Simulation summary

We ran vdW-DF2 on monoclinic Ta₅MoIr₆ (#6) (remark: doubtful: it includes the strain energy of another functional's geometry) and found that its E_mix (ref. MoIr and TaIr, both Pmma) is -9.526 meV atom⁻¹.
We ran DFT (r2SCAN) on a Mn_Cu center in L21 HoCu₂In (1-in-16 replacement) and found that its total spin magnetic moment of the cell is 36.66 Bohr magnetons and its max. atomic spin moment ms is 4.125 Bohr magnetons.
We ran DSH on tetragonal La₂VAsO₈ (#119) and found that its strong-absorption onset (α = 10 μm⁻¹) is 7.078 eV, its optical reflectivity at a wavelength of 589 nm is 8.234 %, its n at 589 nm is 1.805, its imaginary part of the refractive index at 589 nm is 0.000, its n at 193 nm is 2.138 and its imaginary part of the refractive index at 193 nm is 0.000.
When a tetragonal Ag₂InGaTe₄(100) slab (#121) (15.7 Å thick film) is calculated with WC (remark: doubtful: it includes the strain energy of another functional's geometry), the E_surf is 0.5 J/m^2.
When CoSi (C2/m) is calculated with DFT-LDA, the mean atomic volume is 11 A^3/atom.
We ran DD-r²SCANH on rhombohedral LiAg₂BiCl₆ (#146) and found that its calculated maximum bandgap in the neighbourhood of the Fermi energy is 5.195 eV and its calculated highest occupied to lowest unoccupied eigenvalue gap is 5.195 eV.
When an orthorhombic PtPd₂Cu(110) slab (#63) (10.8 Å thick film) is calculated with DFT (PBEsol), the WF is 5.1 eV.
We ran r²SCAN+rVV10 on a Cd_Mn center in tetragonal MnN (1-in-16 replacement) and found that its ΔE_sub is 3.1 eV.
We ran HISS on a Si_P center (site 1 of 2) in triclinic BaCoP₂O₇ (#2) (1-in-12 replacement) and found that its calculated highest occupied to lowest unoccupied eigenvalue gap is 1.682 eV, its total spin magnetic moment of the cell is 19 Bohr magnetons and its max. atomic spin moment ms is 3.194 Bohr magnetons.
We ran DD-RSH-CAM on a F_O center (site 1 of 3) in triclinic CuB₂SnO₆ (#2) (1-in-18 replacement) (remark: doubtful) and found that its calculated maximum bandgap in the neighbourhood of the Fermi energy is 2.668 eV.
When tetragonal Au₄Cu (#87) is calculated with EAM (force field), the bulk elastic modulus is 198 GPa.
We ran PET-OMAD-S (machine-learned potential) on Hf substituting for Zr in Zr2N2Te (P-3m1) (1 in 12) and found that its ΔE_sub is 0.0 eV.